Computed values

We ran Meep, on r2SCAN+U with the gap of HSE06 on Fe2O(PO4) [No. 15] and found that its extinction ratio of the wire-grid polariser at a wavelength of 248 nm is 8.1 dB and its pass-axis transmittance of the wire grid at 248 nm is 65 %.

When cubic GeTe [No. 225] (gap: own, wavelength: 248, period: 100, width: 30, height: 150) is calculated with Meep, on r2SCAN+rVV10, the extinction ratio of the wire-grid polariser at a wavelength of 248 nm is 8.0 dB and the pass-axis transmittance of the wire grid at 248 nm is 40 %.

When Hf4NiIr [No. 97] is calculated with Meep, on r2SCAN, the extinction ratio of the wire-grid polariser at a wavelength of 248 nm is 29.7 dB and the pass-axis transmittance of the wire grid at 248 nm is 46 %.

When In6ReO12 [No. 148] (gap: own, wavelength: 248, period: 100, width: 30, height: 150) is calculated with Meep, on r2SCAN, the extinction ratio of the wire-grid polariser at a wavelength of 248 nm is 9.7 dB and the pass-axis transmittance of the wire grid at 248 nm is 59 %.

When CaRuO4 [No. 60] (gap: own, wavelength: 248, period: 100, width: 30, height: 150) is calculated with Meep, on r2SCAN, the extinction ratio of the wire-grid polariser at a wavelength of 248 nm is 17.2 dB and the pass-axis transmittance of the wire grid at 248 nm is 53 %.

When CuMg2IrO6 [No. 14] is calculated with Meep, on r2SCAN, the extinction ratio of the wire-grid polariser at a wavelength of 248 nm is 10.3 dB and the pass-axis transmittance of the wire grid at 248 nm is 63 %.

We ran Meep, on r2SCAN on Ca6Au [No. 11] and found that its extinction ratio of the wire-grid polariser at a wavelength of 248 nm is 9.4 dB and its pass-axis transmittance of the wire grid at 248 nm is 45 %.

We ran Meep, on r2SCAN on Pd4AuBi [No. 12] and found that its extinction ratio of the wire-grid polariser at a wavelength of 248 nm is 22.8 dB and its pass-axis transmittance of the wire grid at 248 nm is 44 %.

We ran Meep, on r2SCAN on Mg3IrO6 [No. 148] (gap: own, wavelength: 248, period: 100, width: 30, height: 150) and found that its extinction ratio of the wire-grid polariser at a wavelength of 248 nm is 5.2 dB and its pass-axis transmittance of the wire grid at 248 nm is 77 %.

We ran Meep, on r2SCAN on YPb2 [No. 141] and found that its extinction ratio of the wire-grid polariser at a wavelength of 248 nm is 24.6 dB and its pass-axis transmittance of the wire grid at 248 nm is 50 %.

When GeSiTe3 [No. 2] is calculated with Meep, on r2SCAN+rVV10 with the gap of HSE06, the extinction ratio of the wire-grid polariser at a wavelength of 248 nm is 42.6 dB and the pass-axis transmittance of the wire grid at 248 nm is 42 %.

When YPdSi [No. 59] is calculated with Meep, on r2SCAN, the extinction ratio of the wire-grid polariser at a wavelength of 248 nm is 31.2 dB and the pass-axis transmittance of the wire grid at 248 nm is 45 %.

We ran Meep, on r2SCAN on HfZr5C5 [No. 12] and found that its extinction ratio of the wire-grid polariser at a wavelength of 248 nm is 36.8 dB and its pass-axis transmittance of the wire grid at 248 nm is 43 %.

When FeNi6 [No. 148] is calculated with Meep, on r2SCAN, the extinction ratio of the wire-grid polariser at a wavelength of 248 nm is 17.1 dB and the pass-axis transmittance of the wire grid at 248 nm is 41 %.

When BaAg2Sn2 [No. 139] is calculated with Meep, on r2SCAN, the extinction ratio of the wire-grid polariser at a wavelength of 248 nm is 22.2 dB and the pass-axis transmittance of the wire grid at 248 nm is 45 %.

When Fe13Ti7O30 [No. 1] is calculated with Meep, on r2SCAN+U with the gap of HSE06, the extinction ratio of the wire-grid polariser at a wavelength of 248 nm is 23.8 dB and the pass-axis transmittance of the wire grid at 248 nm is 50 %.

When Cu2CoSiO5 [C2/m] is calculated with Meep, on r2SCAN+U with the gap of HSE06, the extinction ratio of the wire-grid polariser at a wavelength of 248 nm is 6.1 dB and the pass-axis transmittance of the wire grid at 248 nm is 73 %.

When Ca2Pd2Bi [No. 127] is calculated with Meep, on r2SCAN, the extinction ratio of the wire-grid polariser at a wavelength of 248 nm is 17.0 dB and the pass-axis transmittance of the wire grid at 248 nm is 41 %.

When NdCoSi [No. 129] is calculated with Meep, on r2SCAN, the extinction ratio of the wire-grid polariser at a wavelength of 248 nm is 32.4 dB and the pass-axis transmittance of the wire grid at 248 nm is 44 %.

When Sr3GaWO7 [No. 107] is calculated with Meep, on r2SCAN+U with the gap of HSE06, the extinction ratio of the wire-grid polariser at a wavelength of 248 nm is 18.0 dB and the pass-axis transmittance of the wire grid at 248 nm is 56 %.

When Sb16Te3 [No. 166] is calculated with Meep, on r2SCAN+rVV10, the extinction ratio of the wire-grid polariser at a wavelength of 248 nm is 15.3 dB and the pass-axis transmittance of the wire grid at 248 nm is 41 %.

When Dy6FeTe2 [No. 189] is calculated with Meep, on r2SCAN+rVV10, the extinction ratio of the wire-grid polariser at a wavelength of 248 nm is 26.4 dB and the pass-axis transmittance of the wire grid at 248 nm is 44 %.

When B2 ScMg [Pm-3m] is calculated with Meep, on r2SCAN, the extinction ratio of the wire-grid polariser at a wavelength of 248 nm is 31.2 dB and the pass-axis transmittance of the wire grid at 248 nm is 44 %.

When Sr3Pd2Bi3 [No. 63] is calculated with Meep, on r2SCAN+rVV10, the extinction ratio of the wire-grid polariser at a wavelength of 248 nm is 24.0 dB and the pass-axis transmittance of the wire grid at 248 nm is 44 %.

We ran Meep, on r2SCAN on SrIrAs2 [No. 63] and found that its extinction ratio of the wire-grid polariser at a wavelength of 248 nm is 31.0 dB and its pass-axis transmittance of the wire grid at 248 nm is 44 %.

When Ta4FeGa [No. 123] is calculated with Meep, on r2SCAN, the extinction ratio of the wire-grid polariser at a wavelength of 248 nm is 34.6 dB and the pass-axis transmittance of the wire grid at 248 nm is 45 %.

We ran Meep, on r2SCAN+rVV10 on TmAsSe [No. 129] and found that its extinction ratio of the wire-grid polariser at a wavelength of 248 nm is 40.8 dB and its pass-axis transmittance of the wire grid at 248 nm is 42 %.

We ran Meep, on r2SCAN on Dy4CoCu3 [Pmm2] and found that its extinction ratio of the wire-grid polariser at a wavelength of 248 nm is 20.7 dB and its pass-axis transmittance of the wire grid at 248 nm is 44 %.

We ran Meep, on r2SCAN+rVV10 with the gap of HSE06 on PbCrO4 [Pnma] and found that its extinction ratio of the wire-grid polariser at a wavelength of 248 nm is 19.0 dB and its pass-axis transmittance of the wire grid at 248 nm is 54 %.

We ran Meep, on r2SCAN on LiTi3O6 [No. 8] and found that its extinction ratio of the wire-grid polariser at a wavelength of 248 nm is 29.9 dB and its pass-axis transmittance of the wire grid at 248 nm is 46 %.

We ran Meep, on PBEsol on SnTaS2 [No. 194] (gap: HSE06, wavelength: 248, period: 100, width: 30, height: 150) and found that its extinction ratio of the wire-grid polariser at a wavelength of 248 nm is 39.1 dB and its pass-axis transmittance of the wire grid at 248 nm is 42 %.

We ran Meep, on r2SCAN+D4 on IrTe2 [No. 164] and found that its extinction ratio of the wire-grid polariser at a wavelength of 248 nm is 32.8 dB and its pass-axis transmittance of the wire grid at 248 nm is 44 %.